Computed values

Q: What does r2SCAN+rVV10 give for the AuP10(1 0 0) surface (P-1, #2) (outermost layer 2 P, subsurface 2 P and AuP, from the bulk band edges)?
A: The VBM depth below vacuum is 4.98 eV.

Q: What does r2SCAN+U give for the (010) surface of Cr2SnTeO8 (Cmmm) (ending in 2 O over Cr2SnTeO4, from the bulk band edges)?
A: The conduction band minimum below the vacuum level is 5.56 eV.

Task: estimate the r2SCAN result for Sc4SeS2 (R-3m, #166).
Answer: NN Sc–S separation 2.55 angstrom and NN Sc–Se separation 2.75 angstrom

Task: estimate the HSE06 result for the N–F complex (N_O–F_O) in hafnon (hafnium orthosilicate) (remark: F_O–N_O(+5) may not be converged; the host may rearrange around F_O–N_O(+5)).
Answer: binding energy Eb (positive = bound) for F_O^+1 + N_O^+4 → (F_O-N_O)^+5 -1.43 eV

Task: estimate the r2SCAN+rVV10 with HSE06 band edges result for Ni incorporated on the Mg sublattice in Mg3CdTe4 (P-43m, #215).
Answer: ZPL position for hole capture by a center of charge -1 1.82 eV, relaxation energy E_rel (hole capture, initial charge -1) 0.20 eV, mean phonon energy ħω for hole capture at q = -1 22 meV, lower-bound Huang-Rhys factor for capture of a hole by the defect with charge -1 9.1, classical nonradiative hole-trapping barrier (defect charge -1 before capture) 3.27 eV and peak photon energy emitted if hole capture by the -1 charge state is radiative 1.62 eV

Q: What does r2SCAN+rVV10 with HSE06 band edges give for Sn incorporated on the Bi sublattice in BiSb3Se6 (P2_1/m, #11) (Δμ at the growth limit of lowest defect ΔHf)?
A: The formation energy ΔEf with the Fermi level at the center of the bandgap is 0.03 eV.

Q: What does r2SCAN give for the ZrMnIr(1 0 1) surface (Imma, #74) (outermost layer half a layer of Mn, subsurface Zr)?
A: The surface relaxation Δz of the outer Mn atoms (relative to the slab center, outward positive) is 0.05 angstrom.

Task: estimate the r2SCAN with HSE06 band edges result for Dy incorporated on the Cu sublattice in delafossite CuRhO2 (remark: further charges may be stable; 4f levels left out).
Answer: E(+2/+1) - E_VBM 2.00 eV, E_CBM - E(+2/+1) 0.25 eV, E(+1/0) - E_VBM 2.19 eV and E_CBM - E(+1/0) 0.06 eV

Task: estimate the r2SCAN result for the Mg3Au(10-11) surface (P-3c1, #165) (outermost layer Mg, subsurface MgAu and Au and, on the other side, outermost layer Mg, subsurface Au).
Answer: average surface energy of the two slab faces 1.03 J/m² and mean tensile surface stress τ (in-plane average) 0.4 N/m

Q: What does r2SCAN+rVV10 give for the Mg3Hg2Se5(1110) surface (I-4m2, #119) (outermost layer Mg3Hg2Se5, subsurface Mg3Hg2Se5, from the bulk band edges)?
A: The VBM depth below vacuum is 5.79 eV.

Task: estimate the HSE06 result for Al on Mo's site in Al2MoO6 (P42/mnm) (remark: further charges may be stable).
Answer: E(-1/-2) - E_VBM 0.12 eV, E_CBM - E(-1/-2) 2.09 eV, E(-2/-3) - E_VBM 1.25 eV and E_CBM - E(-2/-3) 0.96 eV

Q: What does r2SCAN give for Mn in dilute solid solution in C40 tantalum disilicide (P6_222, #180) (remark: it replaces Ta; with a chemical potential of -1.38 eV for the replaced atom)?
A: The solution energy referenced to the solute's elemental chemical potential is 0.21 eV.

Q: What does HSE06 give for a Hf antisite on the Ba site in BaHf(BO3)2 (R-3c, #167)?
A: The E(-1/-2) - E_VBM is 5.53 eV, the E_CBM - E(-1/-2) is 1.06 eV, the E(-2/-3) - E_VBM is 6.03 eV, the E_CBM - E(-2/-3) is 0.57 eV, the E(-3/-4) - E_VBM is 6.30 eV and the E_CBM - E(-3/-4) is 0.30 eV.

Q: What does r2SCAN+rVV10 give for the (10-10) surface of γ-In2Se3 (P61) (ending in Se over In2Se3)?
A: The filled surface-state level above Ev is 0.21 eV and the half the trace of the surface stress tensor (tensile positive) is 0.5 N/m.

Q: What does HSE06 give for a vacancy on the N sublattice in Zn2GeSiN4 (P2_1, #4) (at (0.44, 0.87, 0.39), Wyckoff 2a)?
A: The E(+3/+1) - E_VBM is 0.23 eV, the E_CBM - E(+3/+1) is 3.93 eV, the E(+1/0) - E_VBM is 2.86 eV, the E_CBM - E(+1/0) is 1.30 eV, the E(0/-1) - E_VBM is 3.31 eV and the E_CBM - E(0/-1) is 0.85 eV.

Task: estimate the r2SCAN result for the Y–Y complex (Y_Zr–Y_Zr) in HfZrO4 (HZO) (Pc, #7) (chemically ordered alloy).
Answer: binding energy Eb (positive = bound) for Y_Zr^0 + Y_Zr^0 → (Y_Zr-Y_Zr)^0 0.18 eV and binding energy Eb (positive = bound) for Y_Zr^-1 + Y_Zr^-1 → (Y_Zr-Y_Zr)^-2 -0.17 eV

Q: What does r2SCAN+rVV10 with HSE06 band edges give for an As antisite on the In site in In4As3P (Pmm2, #25) (at (0, 0, 0), Wyckoff 1a) (remark: further charges may be stable)?
A: The E(+2/+1) - E_VBM is 0.34 eV and the E_CBM - E(+2/+1) is 0.30 eV.

Task: estimate the r2SCAN with HSE06 band edges result for a vacancy on the Si sublattice in Mg2SnSiP4 (I-4, #82).
Answer: number of unpaired spins in charge state +2 0.00, number of unpaired spins in charge state +1 1, number of unpaired spins in charge state 0 0.00 and number of unpaired spins in charge state -2 0.00

Task: estimate the HSE06 result for the MgCd2ZnTe4(1 0 2) surface (I-4, #82) (outermost layer Te, subsurface MgCd2ZnTe3, from the bulk band edges).
Answer: conduction band minimum below the vacuum level 3.75 eV

Q: What does r2SCAN give for the Sc4Ru3Al(10-11) surface (R-3m, #166) (outermost layer half a layer of Al, subsurface Sc)?
A: The surface energy is 1.72 J/m².

Q: What does r2SCAN with HSE06 band edges give for O vacancy in orthorhombic SrSnO3 (Pnma) (site 4c at 0.49 0.25 0.57, in the growth that favours it most) (remark: further charges may be stable)?
A: The formation energy ΔEf with the Fermi level at the center of the bandgap is -0.17 eV.

Task: estimate the r2SCAN result for the minrecordite CaZn(CO3)2(01-12) surface (outermost layer half a layer of O, subsurface C, O, half a layer of O and CaZn).
Answer: filled surface-state level above Ev 0.26 eV and half the trace of the surface stress tensor (tensile positive) 0.5 N/m

Task: estimate the HSE06 result for Ti interstitial migration in bulk 2H-molybdenum disulphide (2+ charge state, unpaired electrons: 2) (remark: r2SCAN's barrier changed by -0.16 eV from the smaller supercell to the larger, so it may not be converged in the cell's size; this method missed its lab check).
Answer: E_mig (within the (0 0 1) plane) 1.04 eV

Task: estimate the r2SCAN with HSE06 band edges result for a Si antisite on the Mg site in Ba2MgSi2O7 (barium magnesium disilicate) (C2/c, #15).
Answer: ZPL position for hole capture by a center of charge 0 4.46 eV, relaxation energy E_rel (hole capture, initial charge 0) 1.80 eV, mean phonon energy ħω for hole capture at q = 0 64 meV, lower-bound Huang-Rhys factor for capture of a hole by the defect with charge 0 28.2, classical nonradiative hole-trapping barrier (defect charge 0 before capture) 0.98 eV and peak photon energy emitted if hole capture by the 0 charge state is radiative 2.65 eV

Q: What does r2SCAN with HSE06 band edges give for interstitial Ga in SrGa2O4 (P21/c) (in the growth that favours it most) (remark: further charges may be stable)?
A: The formation energy E_f of the defect with charge +3 for a Fermi level at the top of the valence band is -7.63 eV, the formation energy E_f of the defect with charge +2 for a Fermi level at the top of the valence band is -4.29 eV and the formation energy E_f of the defect with charge +1 for a Fermi level at the top of the valence band is -1.76 eV.

Task: estimate the r2SCAN result for the (0 1 0) surface plane of La2CuO4 (lanthanum cuprate) (Cmce, #64) (outermost layer O, subsurface La).
Answer: half the trace of the surface stress tensor (tensile positive) 1.8 N/m

Task: estimate the r2SCAN result for the (001) surface of Ca3YTi4O12 (Pm) (ending in 2 O over Ca, O, 2 Ti and O).
Answer: average surface energy of the two slab faces 1.29 J/m² and mean tensile surface stress τ (in-plane average) 0.4 N/m

Task: estimate the HSE06 result for Zr incorporated on the La sublattice in double perovskite La2MgGeO6.
Answer: E(+1/0) - E_VBM 4.97 eV, E_CBM - E(+1/0) 1.02 eV, E(0/-1) - E_VBM 5.30 eV, E_CBM - E(0/-1) 0.70 eV, E(-1/-2) - E_VBM 5.60 eV and E_CBM - E(-1/-2) 0.39 eV

Task: estimate the r2SCAN+rVV10 with HSE06 band edges result for a vacancy on the Mg sublattice in MgZnSn2As4 (I-4, #82) (Δμ at the growth limit of lowest defect ΔHf) (remark: further charges may be stable).
Answer: formation energy ΔEf with the Fermi level at the center of the bandgap 1.79 eV

Task: estimate the r2SCAN result for the Na2LiGaAs2(1 3 0) surface (Cmce, #64) (outermost layer Na, subsurface As, Na, LiGa, As, Na and As).
Answer: surface energy 0.45 J/m²

Task: estimate the r2SCAN with HSE06 band edges result for N incorporated on the O sublattice in Pb2O3 (lead sesquioxide) (P2_1/c, #14) (4e (0.06, 0.07, 0.36), μi from equilibrium with the host's decomposition phases) (remark: further charges may be stable).
Answer: formation energy ΔEf with the Fermi level at the center of the bandgap 4.80 eV

Task: estimate the r2SCAN result for the NbSiSb(0 0 1) surface (P4/nmm, #129) (outermost layer Sb, subsurface Nb).
Answer: surface relaxation Δz of the outer Sb atoms (relative to the slab center, outward positive) 0.07 angstrom